Calculated properties

formula  system  theory  remark  Ga 2p3/2 core-level binding energy (CLBE, from the surface's pre-adsorption vacuum level, aligned to one measured peak) [eV]
amorphous InGaZnO4 bearing 6.9 OH groups per square nanometer  surface Ga atom (bonded to 4 O, and to F of the adsorbate; 1.1 Å below the adsorbate-free surface's top heavy atom) beside the adsorbed product of the step O-H* + O-MoF5* → (O)2MoF4* + HF (earlier: MoF6 binds at O-H and loses F as HF), adsorbed at a surface density of 0.86 × 10¹⁴ per cm²  r²SCAN ΔSCF on r²SCAN+rVV10 geometries  its lab check passed, but had no case like this; one small patch, and a learned potential made the glass; the surface is metastable, as it has a lower form; its calibration, in a metal, may not carry over; the product may have lower forms  1122.55
β-Ga2O3 (010) surface without adsorbates  surface Ga atom (bonded to 3 O, and to N of the adsorbate; level with the adsorbate-free surface's top heavy atom) beside intact adsorbed SiMe3(NMe2), adsorbed at a surface density of 0.73 × 10¹⁴ per cm²  HSE06 ΔSCF on r²SCAN+rVV10 geometries  its lab check passed, but had no case like this; the surface is metastable, as it has a lower form; its calibration, in a metal, may not carry over  1123.03
clean (10-10)-oriented GaN surface  surface Ga atom (bonded to 3 N, and to O of the adsorbate; 0.1 Å below the adsorbate-free surface's top heavy atom) beside intact adsorbed MeOH, adsorbed at a surface density of 1.01 × 10¹⁴ per cm²  r²SCAN ΔSCF on r²SCAN+rVV10 geometries  its lab check passed, but had no case like this; its calibration, in a metal, may not carry over; at best metastable, as a reacted form is lower  1122.07